Computed values

When near-surface F out-diffusion in Ti(0001) (1.9 F atoms/nm², from the most stable subsurface site within 2.15 Å of the surface to the most stable surface site) is calculated with rev-vdW-DF2 (remark: not checked against measurements; magnetic, but relaxed without spin), the overall barrier (without zero-point energy) is 0.19 eV, the zero-point correction to the barrier is -0.02 eV and the rate prefactor (300 °C) is 6.7e+12 s⁻¹. When a Ti atom (bonded to 1 N at 2.08 Å, 1 O at 2.47 Å and 4 Al at 2.73 to 3.03 Å; bonded to the added N; in the electrode's outer plane) at N on C's site (2.1 Å into the electrode from the electrode's outer plane) in a stack of monoclinic HfO2(001) between Ti3AlC(001) electrodes is calculated with DFT (r2SCAN) (remark: one small model of the interface; the stack's own moments are left out), the Bader charge of Ti (ground state) is 1.01 e. When the band of the rock of CH3 bonded to C (mixed with the twist of CH2 bonded to C and S; rock of CH2 bonded to C and S; one mode per cell) at the reacting site after the step OH* + EtSH → SEt* + H2O on hydroxylated monoclinic HfO2(-111) with terminal and bridging OH densities of 2.3 and 2.3 nm⁻² respectively (1.3 nm² surface cell) is calculated with rev-vdW-DF2 (remark: not checked against measurements; the product may have lower forms), the infrared intensity (per cell, field normal to the surface) is 0.4 km/mol. We ran r²SCAN+rVV10//rev-vdW-DF2 on HCHO(ads) → CH2(ads) + O(ads) on Mo(110) at a F precoverage of 10.7 nm⁻² (supercell area of 1.12 nm²) (remark: the same calculation in rev-vdW-DF2 missed its lab check on clean surfaces' barriers; the layer rearranges into a higher form than its reference, and a lower one may exist; the layer has a lower arrangement that the search missed) and found that its activation barrier from the adsorbed reactant is 0.54 eV and its reverse activation barrier from the separately adsorbed products is 2.24 eV.